DFT results

CaSeO3 (space group P21/m) by r²SCAN+U -> enthalpy of formation -2.08 eV per atom
nickel gallium silicide (Ni₃GaSi₂) (space group P6/mmm), (101̄0) face, no spin by r²SCAN -> work function φ 4.79 eV